Calculated properties

Formula	Case	Method	Remark	Fermi contact hyperfine constant of ⁷⁵As [MHz]	⁷⁵As dipolar hyperfine coupling A<sub>dip</sub> (A∥ = A<sub>iso</sub> + 2A_dip) [MHz]
zincblende gallium(III) arsenide	Ga<sub>As</sub>-O<sub>As</sub> associate, charge 0, spin 1/2, about C1 symmetry, nucleus: As with 4 Ga at 2.46 to 2.52 Å, 3.77 Å from the atom with the most spin	DFT-HSE06	the isotropic part lacks core polarization; in a test radical the isotropic part was over 25% off the all-electron value	71.4	27.1